Calculated properties

Formula & System & Method & Minimum H–S interatomic distance in charge state +1 [Å] & Minimum H–Sb interatomic distance in charge state -1 [Å] \\
\hline
stibnite (Sb$_2$S$_3$) & interstitial H & DFT-HSE06 & 1.35 & 1.74 \\